Computed values

a-HfO₂/a-In₃GaZn₂O₈ stack, Hf atom (bonded to 7 O at 2.03 to 2.30 Å; bonded to the added O; 3.2 Å into the amorphous HfO2 from the interface) at interstitial O (charge -2; 2.7 Å into the amorphous HfO2 from the interface) in a stack by HSE06 ΔSCF (remark: atoms' shifts narrowly missed their lab check; one small model of the interface; includes a wider rearrangement of the stack; atoms move off their sites; the frozen core made Hf's shifts 21% too large in test molecules) => defect-induced shift in the Hf 4f binding energy of the same atom -0.70 eV
Si, gold–chromium defect pair (Au_Si–Crᵢ), M_tot = 3 μ_B at q = 0, M_tot = 4 μ_B at q = -1 by HISS (remark: this method missed its lab check) => trap level Et − Ev (0/-) 1.19 eV, trap depth Ec − Et (0/-) 0.23 eV
α-cristobalite SiO₂(101) surface with 4.9 single silanol groups/nm², reaction O-SnCl3* + NH3 → O-SnCl2(NH2)* + HCl (co-reactant's ligand exchange; following O-H* + SnCl4 → O-SnCl3* + HCl; the grafted Sn is bonded to one O of the surface), slab area 1.63 nm² per cell by transition-state theory on rev-vdW-DF2//r2SCAN+rVV10 (remark: r2SCAN+rVV10 missed its lab check on barriers; a lower path may exist; the products lie above the transition state) => log10 reaction rate (s⁻¹ per free site, from the gas, 1 Torr, 300 °C) 2.0, log10 reaction rate (s⁻¹ per free site, from the gas, 1 Torr, 400 °C) 2.0, common logarithm of the rate coefficient in s⁻¹ for reaction from the adsorbed state at T = 100 °C -3.1, common logarithm of the rate coefficient in s⁻¹ for reaction from the adsorbed state at T = 200 °C 0.0, common logarithm of the rate coefficient in s⁻¹ for reaction from the adsorbed state at T = 300 °C 2.1, common logarithm of the rate coefficient in s⁻¹ for reaction from the adsorbed state at T = 400 °C 3.6
monoclinic HfO₂ (space group No. 14), indium–lithium defect pair (In_Hf–Liᵢ), charge 0, atom: In with 7 O at 2.14 to 2.44 Å and 1 Li at 2.36 Å, part of the defect by HSE06 ΔSCF on r2SCAN geometries (remark: such values missed their lab check, which had only other elements) => In 3d XPS chemical shift vs. In on the Hf site (q = -1) 0.34 eV
ferroelectric LiTaO₃ (space group No. 161), sodium-on-tantalum substitution (NaTa), chemical potentials referenced to the elemental phases by hybrid DFT (HSE06) (remark: a hybrid suits this metal reservoir poorly; not checked against measurements) => formation energy (charge 0, Fermi level at VBM) 12.28 eV
reaction of AlH(CH₃)₂ with H₂ to form AlH₂(CH₃) and CH₄ in the gas phase by transition-state theory with Eckart tunneling on CCSD(T)//ωB97X-D3(BJ) (remark: the same calculation in ωB97M-V missed its lab check on rates) => common logarithm of the high-pressure limiting rate coefficient in cm³ molecule⁻¹ s⁻¹ at 100 °C -28.2, common logarithm of the high-pressure limiting rate coefficient in cm³ molecule⁻¹ s⁻¹ at 200 °C -24.9, common logarithm of the high-pressure limiting rate coefficient in cm³ molecule⁻¹ s⁻¹ at 300 °C -22.7, common logarithm of the high-pressure limiting rate coefficient in cm³ molecule⁻¹ s⁻¹ at 400 °C -21.1
InP, tungsten-on-indium substitution (WIn), charge-neutral, 1 unpaired spin by DFT (r2SCAN) => W off-centering distance d_off 0.00 Å
4H-SiC (space group P63mc), Os on Si's site, 4H polytype, charge -1, spin 1/2, on the hexagonal site of Si, about Cs symmetry by PBEsol on HSE06 geometries => integrated spin density summed over all C sites 0.35 electrons, integrated spin density summed over all Os sites 0.29 electrons, integrated spin density summed over all Si sites 0.36 electrons
Co₂Si (space group No. 62), Co lattice sites left vacant at random, 5% Co-site defects, equivalent to 3.1 in every 100 lattice sites, spins initialized ferromagnetically, lattice vibrations neglected, direction-averaged by r2SCAN + Kubo-Greenwood on PBEsol geometries (remark: the extrapolation to zero broadening is over 20% unsure; may be somewhat high, as the method gives the perfect crystal a resistivity too; unreliable and perhaps mostly an artifact, as the method gives even the perfect crystal a sizable resistivity; the host has few or slow carriers, so it may be off severalfold; functionals differ widely on it; any ferromagnetism of this host is weak, and may not be real; this functional tends to overestimate metals' moments) => spin-up residual resistivity (spin parallel to the initial moments) 100 μΩ·cm, spin-resolved residual resistivity for spin opposite to the starting magnetization 270 μΩ·cm
surface-hydroxylated (0001) α-Al₂O₃ (areal density of bridging OH = 15.3 nm⁻²), Al atom (bonded to 4 Cl) of intact adsorbed Al2Cl6, adsorbed at a surface density of 0.73 × 10¹⁴ per cm² by r2SCAN ΔSCF on r2SCAN+rVV10 geometries (remark: its lab check passed, but had no case like this; partly dissociated, with a bond stretched by over 18%) => ΔBE(Al 2p3/2) vs. the substrate peak 1.23 eV, initial-state part of BE(Al 2p3/2) − BE(substrate Al 2p3/2) 1.18 eV, final-state component of the Al 2p3/2 CLS (referenced to the substrate line) 0.05 eV
TiN/o-HfO₂/TiN stack in short circuit ((001)-oriented Pca2_1 film, Ti-terminated (111) electrodes), 8 cation planes thick, rock-salt TiN strained to fit the film, abrupt single-domain model, polarization counted from cubic fluorite, with 1 O removed for each outermost cation at its top interface, polarized away from the top interface by r2SCAN+rVV10 (remark: the same calculation in HSE06 missed its lab check) => electron barrier height for polarization directed away from the interface 1.37 eV, electron injection barrier at the electrode to which the polarization points 1.30 eV, hole Schottky barrier height with polarization pointing away from the interface 3.60 eV, hole barrier height for polarization directed toward the interface 3.66 eV
clean Co(0001), ordered monolayer of the phosphonic acid C10H6F17O3P (R-PO(OH)2 → RPO3H* + ½ H2, R = 1H,1H,2H,2H-perfluorodecyl), 3.17 molecules/nm², 1 per cell by rev-vdW-DF2 (remark: not checked against measurements) => ΔE_rxn per molecule (vs uncoated surface + gas, negative if favourable) -2.25 eV, area-normalized reaction energy with respect to the uncoated substrate and the vapor (negative values favorable) -7.1 eV/nm², work function of the bare surface 5.23 eV
inward diffusion of C at the Si-terminated C49-TiSi2(021) surface, axes a < c < b, 1.2 C atoms/nm², from its most stable site on the surface to that up to 2.37 Å deep by RPBE on rescaled rev-vdW-DF2 geometries (remark: not checked against measurements; the real surface would probably be partly covered by its own adatoms) => overall barrier height excluding zero-point energy 1.56 eV
one zirconium adatom on unsupported graphene with a 555–777 reconstructed divacancy by r2SCAN+rVV10 (remark: this method missed its lab check; a lower state that displaces an atom of the sheet isn't counted) => −ΔE_ads at the most stable site, relative to the free atom 4.22 eV, lowest-energy-site energy with respect to bulk zirconium 1.73 eV, lowest-energy-site energy with respect to an adatom on the pristine monolayer -2.36 eV
a-In-Zn-O (cation ratio In:Zn = 5:1), O atom (bonded to 3 In and 1 Zn; 3.05 Å from the defect) at interstitial H (charge -1; as H on metal; nearest metals In at 1.7 Å, In at 1.8 Å, In at 2.7 Å, Zn at 3.4 Å and Zn at 3.6 Å) by DFT (r2SCAN) (remark: not checked against measurements; a learned potential made the glass; usually not the lowest form at this charge; without the cell's charged background, about 0.2 eV higher per unit of positive charge; with the core hole its sign may differ) => initial-state O 1s core-level shift (CLS) from the mean O binding energy in the defect-free film -0.04 eV, initial-state oxygen 1s core-electron binding energy minus that of the same atom without the defect 0.17 eV
GeS₂ glass, reaction S-S + HBr → S-Br + H-S of one molecule with one S-S bond, at one 2.06 Å bond picked for a low transition state, with the attacked S bonded to 1 S and 1 Ge, and the leaving S to 2 S at an angle of 107° to the bond, at the transition state by r2SCAN+rVV10 (remark: a learned potential made the glass; the highest of 3 saddles; a higher saddle may lie on the way) => q_Bader(attacked S) -0.26 e, Bader effective charge of the departing S atom 0.22 e, Bader charge on the Br atom of the molecule -0.55 e, Bader charge on the transferred H atom 0.17 e
O vacancy with added N near the amorphous HfO₂/amorphous InGaZn₄O₇ interface, d_int = 0.9 Å (in a-InGaZn₄O₇, from interface #2) by TASK (remark: one site in one model; a metastable level in HSE06; the glass itself may hold the carrier; the defect moves or rebonds away from this site; includes a wider rearrangement of the stack; the same calculation in HSE06 missed its lab check) => (+4/+3) charge transition level above the VBM of amorphous InGaZn₄O₇ 1.40 eV
a-In-Ga-O (cation ratio In:Ga = 1:5), Ga atom (bonded to 4 O at 1.80 to 1.90 Å), non-defective cell, melt-quench realization 6 by r2SCAN with semicore states (remark: such values missed their lab check; a learned potential made the glass; the sign means little, as η is near 1) => C_Q (e²qQ/h) of ⁷¹Ga -20.6 MHz
an O vacancy in amorphous In-W oxide (In:W = 5:1), mean over sites, Fermi level at the conduction band minimum, against ½O2 by HISS (remark: a learned potential made the glass; not checked against measurements; single trapped electrons weren't searched, and may be lower in hybrids) => ΔEf (charge +2) 4.32 eV
beta-Si3N4 (space group P63/m), C on Si's site next to Hf on Si's site, charge -3, spin 1/2, about C1 symmetry, nucleus: Si with 4 N at 1.70 to 1.74 Å, 2.6 Å from the atom with the most spin by hybrid DFT (HSE06) (remark: the isotropic part lacks core polarization) => ²⁹Si HFC Axx (principal value of smallest magnitude) -88.2 MHz, intermediate-magnitude principal value of the ²⁹Si hyperfine tensor -88.8 MHz, ²⁹Si A-tensor eigenvalue of greatest magnitude -100 MHz
amorphous In-Zn oxide (In:Zn = 1:1), O atom (bonded to 1 In and 3 Zn; 2.73 Å from the defect) at an O vacancy (charge +2; the missing O was bonded to 2 In and 2 Zn; nearest metals Zn at 2.4 Å, In at 2.5 Å, Zn at 2.7 Å, In at 2.8 Å and Zn at 2.9 Å) by LAK on r2SCAN geometries (remark: such values missed their lab check; a learned potential made the glass) => ¹⁷O quadrupolar coupling constant C_Q -2.32 MHz
AlN, hafnium–hydrogen defect pair (Hf_Al–Hᵢ), charge -1, spin 1/2, about C1 symmetry, nucleus: Hf with 1 H at 1.86 Å and 4 N at 2.03 to 2.15 Å, part of the defect and with the most spin by hybrid DFT (HSE06) (remark: hardly checked against measurements for such a metal; the orbital term is left out, and may be large; the isotropic part lacks core polarization) => A_iso(¹⁷⁷Hf) 112 MHz, dipolar ¹⁷⁷Hf hyperfine coupling constant T (A∥ = a_iso + 2T) 23.8 MHz
amorphous SiO2 with one OH group to six Si (modelled as Si36O75H6), reaction Si-O + H2S → Si-SH + H-O of one molecule with one Si-O bond, at one 1.61 Å bond picked for a low product, with the attacked Si bonded to 4 O, and the leaving O to 2 Si at an angle of 141° to the bond, in the product by r2SCAN+rVV10 (remark: the glass is a bond-switching model) => q_Bader(attacked Si) 3.13 e, Bader effective charge of the departing O atom -1.49 e, Bader charge on the S atom of the molecule -0.64 e, Bader charge on the transferred H atom 0.67 e
tetragonal rutile SnO₂, nitrogen–zinc defect pair (NO–ZnSn), charge +2, spin 1/2, about C1 symmetry, nucleus: N with 2 O at 1.35 to 1.36 Å and 1 Zn at 2.17 Å, part of the defect and with the most spin by hybrid DFT (HSE06) => p-projected spin magnetization within the atom's PAW sphere 0.460 electrons
F elimination from adsorbed ZrF₄ to adsorbed ZrF₃ on Si-terminated ZrSi₂(021) (lattice axes c < a < b) by optB88-vdW//rev-vdW-DF2 (remark: the same calculation in rev-vdW-DF2 missed its lab check; an earlier saddle may be higher; only an estimate, as no saddle converged) => energy barrier for the surface reaction from the adsorbed initial state 0.49 eV, saddle-point energy with respect to the gaseous reactant -0.76 eV
GaAs (space group No. 216), ordered substitutional alloy with C occupying 1/8 of the Ga sites, charge-neutral Ga₇CAs₈ cell with F4̄3m symmetry, under [111] uniaxial tensile stress, remaining stresses zero by RPBE (remark: not checked against measurements; the structure may change to another form before the highest stress; earlier instabilities weren't tested) => engineering strain at the peak of the tensile stress–strain curve 18.4 %, relative change in ideal tensile strength (ITS) compared with the undoped material -27.7 %
the gas-phase dissociative electron attachment e⁻ + NbF4(OtBu) → NbF4⁻ + OtBu by ωB97M-V//ωB97X-D3(BJ) (remark: not checked against measurements) => thermochemical threshold at 0 K 2.37 eV
the reaction CH3CH2CH3* → CH3CH2CH2* + H* on Al/Cu-terminated θ-CuAl2(101) by RPBE//rev-vdW-DF2 => saddle-point energy with respect to the gaseous reactant 2.00 eV
otherwise clean InN(101̄0) surface, reaction NH3(g) + C2H5* → NH2* + C2H6(g) (exchange with a surface group; the molecule's H atom bonds to the surface group's C atom, and the rest of the molecule stays on the surface) at a surface In atom, co-adsorbed H on an adjacent N, slab supercell with 1.61 nm² surface area per side by HSE06-D3(BJ)//r2SCAN+rVV10 (remark: not checked against measurements) => adsorption energy before reaction (negative if bound) -1.49 eV, reaction energy ΔE, separated reactants → separated products -0.44 eV, reaction energy to the adsorbed product state, referenced to the separated reactants, before desorption -0.27 eV
amorphous In-Ga-Zn-O (In:Ga:Zn = 1:3:2), Ga atom (bonded to 4 O; 2.60 Å from the defect) at interstitial H (charge -1; as H on metal; nearest metals Zn at 1.7 Å, Zn at 1.7 Å, Ga at 2.6 Å, Ga at 3.0 Å and Zn at 3.6 Å) by DFT (r2SCAN) (remark: not checked against measurements; a learned potential made the glass; usually not the lowest form at this charge; without the cell's charged background, about 0.2 eV higher per unit of positive charge; with the core hole its sign may differ) => initial-state Ga 1s core-level shift (CLS) from the mean Ga binding energy in the defect-free film -0.19 eV, initial-state gallium 1s core-electron binding energy minus that of the same atom without the defect -0.13 eV
initially bare Mo(100), then modified (added N: 5.1 per nm²), recoil ejection of Mo from the surface, kick along the outward normal to the Mo atom, which has 9 Mo-Mo and 2 Mo-N bonds to the surface and lies 0.44 Å below the highest atom, 0.79 nm² cell at 0 K by r2SCAN molecular dynamics (remark: not checked against measurements) => estimated asymptotic outward kinetic energy of Mo for an initial recoil energy of 7.589 eV 0.08 eV, estimated asymptotic outward kinetic energy of Mo for an initial recoil energy of 10.98 eV 3.58 eV
dissociation of adsorbed CH₂NCH₂ into adsorbed CH₂NCH and H on Pt(111) by rev-vdW-DF2 (remark: not checked against measurements) => ΔE_rxn (species adsorbed separately) -0.06 eV